Formula  Symmetry  Case  Method  Remark  Surface formation energy [J/m²]
Cs2CuAuCl6 (cesium copper gold chloride)  I4/mmm, No. 139  (100) surface, film thickness 14.2 Å  r²SCAN  -  0.15
NbMnCoGa  F-43m  (110) surface, 4.2 Å film  MACE-MPA-0 (machine-learned potential)  -  1.75
TaNbSe8 (tantalum niobium selenide)  P422, No. 89  (100) surface, film thickness 5.9 Å  GGA-PBEsol  -  0.18
Mg-Sc-Rh-Pd compound MgScRhPd  F-43m, No. 216  (110) surface, film thickness 4.5 Å  optB86b-vdW  doubtful: it includes the strain energy of another functional's geometry  1.53
SnTe2 (tin ditelluride)  P-3m1, No. 164  (0001) surface, film thickness 22.8 Å  LDA  doubtful: it includes the strain energy of another functional's geometry  0.25
VFeSb (vanadium iron antimonide)  P63/mmc, No. 194  (11-20) surface, film thickness 8.7 Å  BEEF-vdW  doubtful: it includes the strain energy of another functional's geometry  0.82
Ta4CoSi  I422  (100) surface, 9.2 Å film  HISS+SOC  doubtful: it includes the strain energy of another functional's geometry  3.51
VS  P-6m2  (11-20) surface, 6.2 Å film  GGA-PBEsol  -  1.60
Hf2ZrC2N  P-3m1  (10-10) surface, 11.3 Å film  r²SCAN  -  3.96
ZrZn3  P63/mmc  (0001) surface, 6.5 Å film  HISS  doubtful: it includes the strain energy of another functional's geometry  1.61
Pd-Sn compound Pd3Sn4  R-3m, No. 166  (10-11) surface, film thickness 3.7 Å  r²SCAN  -  0.76
Ca-Pd-In compound CaPdIn2  Cmcm, No. 63  (001) surface, film thickness 7.7 Å  LDA (VWN)  doubtful: it includes the strain energy of another functional's geometry  1.21
BaPdCuSi (barium palladium copper silicide)  R3m, No. 160  (11-20) surface, film thickness 6.3 Å  PET-OMat-S (machine-learned potential)  -  0.74
GePt2Si(100)  Pmc21, No. 26  film thickness 9.1 Å  HSE  doubtful: it includes the strain energy of another functional's geometry  1.44
Ir-Pt compound IrPt2  P-3m1, No. 164  (10-10) surface, film thickness 7.2 Å  MS0  doubtful: it includes the strain energy of another functional's geometry  2.31
Pb5STe4(110)  C2/m, No. 12  film thickness 8.5 Å  r2SCAN+rVV10+SOC  doubtful: it includes the strain energy of another functional's geometry  0.42
V-W compound V3W  Fm-3m, No. 225  (110) surface, film thickness 8.5 Å  r²SCAN  -  2.84
LiLuTe2 (lithium lutetium telluride)  R-3m, No. 166  (11-20) surface, film thickness 14.7 Å  HSE  -  0.61
Mg-Y-Ir-Pt compound Mg3Y3IrPt2  P-62m, No. 189  (10-10) surface, film thickness 12.6 Å  r²SCAN  -  1.24
YRu2CP  Cmcm  (100) surface, 5.6 Å film  optB88-vdW  doubtful: it includes the strain energy of another functional's geometry  2.23
In5GaSb6 (indium gallium antimonide)  C2, No. 5  (100) surface, film thickness 13.7 Å  PBEsol+D3(BJ)  doubtful: it includes the strain energy of another functional's geometry  0.69
AuCrTe2 (gold chromium telluride)  R-3m, No. 166  (10-10) surface, film thickness 5.7 Å  r²SCAN  -  0.51
Ni-Sn-Bi compound NiSn6Bi  C2/m, No. 12  (110) surface, film thickness 3.4 Å  LDA  doubtful: it includes the strain energy of another functional's geometry  0.71
Hf-Fe-In compound Hf2FeIn  P4/mmm, No. 123  (110) surface, film thickness 6.4 Å  HISS  doubtful: it includes the strain energy of another functional's geometry  1.86